First-principles data

V_Mg^{0} (site 2 of 3) in monoclinic CdMg5O6 (C2/m) (36-atom cell) was studied in RPBE, where its net spin moment of the cell equals 2 μB and its largest spin moment on one atom equals 0.217 μB.